Computed values

Crystal, Case, Theory, Result
polar orthorhombic (Pca21) ZrO2 with Ca on 3.12% of the cation sites and compensating vacancies on 1.56% of the O sites, "clamped to the polar phase's (111) plane at -1% biaxial strain, in its own lowest orientation, one quasi-random Zr31CaO63 cell", r²SCAN+rVV10, Bader charge of Ca (average) 1.58 e; Bader charge of Zr (average) 2.69 e; Bader charge of O (average) -1.35 e
"Pbcn-phase HfO2 with Ca substituting 3.12% of the cations, compensated by O vacancies at 1.56% of O sites", "clamped to the polar phase's (001) plane at -3% biaxial strain, in its own lowest orientation, one quasi-random Hf31CaO63 cell", r²SCAN+rVV10, Bader charge of Ca (average) 1.58 e; Bader charge of Hf (average) 2.72 e; Bader charge of O (average) -1.37 e